Within r2SCAN meta-GGA, CoRh5 in Pmmm is found to have a volume of 13 Å³/atom.

Within r2SCAN meta-GGA, La2ON in P-3m1 is found to have a volume of 18 Å³/atom.

Au₄Ge in No. 125 was studied in r2SCAN meta-GGA, where its volume equals 19 Å³/atom.

LiGe₃SbTe₅ in No. 160 was studied in r2SCAN+rVV10, where its volume equals 27 Å³/atom.

Within r2SCAN+U+rVV10, Ra2NiBr6 in P21/c is found to have a volume of 31 Å³/atom.

Within r2SCAN meta-GGA, Pd₂PtGe₂ in No. 36 is found to have a volume of 16 Å³/atom.

Within r2SCAN meta-GGA, RaSnO₃ in No. 221 is found to have a volume of 15 Å³/atom.

Within r2SCAN meta-GGA, Cu₂CdF₈ in No. 97 is found to have a volume of 13 Å³/atom.

La₂Au₄SnGe₃ in No. 115 was studied in r2SCAN meta-GGA, where its volume equals 22 Å³/atom.

Within r2SCAN meta-GGA, CaHfNi₂ in No. 123 is found to have a volume of 18 Å³/atom.

Rb₂NiSnF₆ in No. 225 was studied in r2SCAN+U, where its volume equals 17 Å³/atom.

Within r2SCAN meta-GGA, Sr₂NiZn₃Ge₄ in No. 115 is found to have a volume of 19 Å³/atom.

BaLa2FeN4 in Cmcm was studied in r2SCAN meta-GGA, where its volume equals 18 Å³/atom.

Na₂Mn₃I₂Cl₆ in No. 166 was studied in r2SCAN+U+rVV10, where its volume equals 27 Å³/atom.

Within r2SCAN meta-GGA, Sc6In2O in Fm-3m is found to have a volume of 20 Å³/atom.

CsRb4NaBi2 in P-6m2 was studied in r2SCAN+rVV10, where its volume equals 48 Å³/atom.